## β-Si3N4, defect pair of a C substitutional on Si and a B substitutional on Si, charge 0, spin 1/2, about C1 symmetry, nucleus: Si with 4 N at 1.72 to 1.73 Å, 1.72 Å from the atom with the most spin, the higher in isotropic coupling's size of 2 such
DD-PBE0 on HSE06 geometries results
remark: the isotropic part lacks core polarization
²⁹Si isotropic hyperfine coupling constant: 32.2 MHz
silicon-29 dipolar hyperfine coupling constant (A∥ − A_iso)/2: 0.57 MHz

## 4H-SiC (space group P6_3mc), defect pair of an interstitial H atom and a Mg substitutional on Si, 4H polytype, charge +1, spin 1, on the quasi-cubic site of Si, about Cs symmetry, nucleus: Si with 4 C at 1.85 to 1.90 Å, 3.74 Å from the atom with the most spin
HSE results
remark: the isotropic part lacks core polarization
²⁹Si isotropic hyperfine coupling constant: 10.5 MHz
silicon-29 dipolar hyperfine coupling constant (A∥ − A_iso)/2: 0.17 MHz